a (100)-oriented V$_{10}$Mo surface (space group C2/m, #12) (5.3 Å thin film) was studied in r2SCAN+D3(BJ)-ATM, where its theoretical energy band gap equals 0.00 eV.
Within r²SCAN, a (11$\bar{2}$0)-oriented MgCdSSe surface (space group P3m1, #156) (6.3 Å thin film) is found to have a theoretical energy band gap of 2.86 eV.